Computed values

* initially bare TiN(100), then modified (N replaced by 2 O: 8.4 per nm²), recoil ejection of Ti from the surface, kick along the outward normal to the Ti atom, which has 4 Ti-O bonds to the surface and lies 0.61 Å below the highest atom, 0.71 nm² cell at 0 K: r2SCAN meta-GGA mean Ti–O anchoring bond length, pre-kick 1.84 Å, Bader charge on the kicked Ti atom before the kick 2.14 e, average net atomic charge (Bader) per O atom bonded to it before the recoil is applied -1.16 e